First-principles data

diamond cubic silicon in Fd-3m, substitutional Sb atom neighboring a substitutional N atom, charge 0, C3v symmetry, local vibrational mode: the only one, 2-fold degenerate by DFT-r2SCAN → harmonic wavenumber 676 cm-1, harmonic wavenumber (64-site cell, one k-point) 681 cm-1, harmonic wavenumber (¹⁵N in place of ¹⁴N at the defect's N) 658 cm-1
alpha-quartz silica in P3_221, substitutional N impurity at the O site neighboring a substitutional C impurity at the O site, charge 0, C1 symmetry, local vibrational mode: the 2nd highest of 2, shared by the defect's C and N, in a phonon gap by HSE06 at r2SCAN's lattice (remark: its lab check passed, but had no case like this) → harmonic wavenumber 965 cm-1